With r2SCAN, we obtain for Rb$_{3}$AlO$_{3}$ (space group C2/m, #12) a K$_{0}$ of 42 GPa.
Calculations on BiScO$_{4}$ (space group P2/c, #13) (spin-paired calculation) with HSE06 yield a calculated smallest direct band-gap energy E$_{g}$,dir of 2.82 eV and a density of 7.04 g cm⁻³.
With r2SCAN, we obtain for Ti2CuAl5 (space group Pbam) a density of 4.10 g cm⁻³, a signed distance to the hull of all other phases (positive above) of -35 meV/atom, a cohesive energy of 4.36 eV/atom and a DOS(E$_{F}$) of 0.32 per eV per atom.
Calculations on HoMgIn (space group P-62m) with r2SCAN+rVV10 yield a formation energy per atom of -0.50 eV/atom.
Calculations on Hf$_{3}$Co$_{4}$Si$_{4}$ (space group Immm, #71) with r2SCAN yield a fraction of the positive contribution to thermal expansion canceled by modes with negative Grüneisen parameters at 300 K (r2SCAN) of 0.00 %, a direction-averaged CLTE at 300 K (full QHA with r2SCAN) of 8.3 ×10⁻⁶ K⁻¹ and a mean linear CTE mismatch with 21 × 10⁻⁶/K at 300 K (r2SCAN) of 13.0 ×10⁻⁶ K⁻¹.
Calculations on Ac$_{2}$ZnO$_{2}$ (space group I4/mmm, #139) with r2SCAN yield a formation energy per atom of -2.43 eV/atom.
Calculations on Sc$_{4}$Hf$_{3}$O$_{12}$ (space group P$\bar{1}$, #2) with r2SCAN yield a shear modulus G of 82 GPa and an E-modulus of 217 GPa.
With r2SCAN, we obtain for Ba$_{3}$RhZn$_{2}$ (space group Pnma, #62) a K$_{0}$ of 16 GPa.
With r2SCAN, we obtain for Co$_{2}$Al(0001) surface (space group P$\bar{3}$m1, #164) a vacuum work function of 4.17 eV.
With r2SCAN, we obtain for Li2Sn2Se3 (space group C2/m) a K$_{0}$ of 23 GPa.
With PET-MAD, by classical dynamics at 300 K, we obtain for Zn3BeTe4 (space group I-42m) (temperature: 1200) a linear thermal expansion coefficient at 300 K from molecular dynamics with a universal interatomic potential of 10.5 ×10⁻⁶ K⁻¹.
Calculations on Ca$_{3}$CrN$_{3}$ (space group Cmcm, #63) with r2SCAN yield a formation energy per atom of -1.09 eV/atom.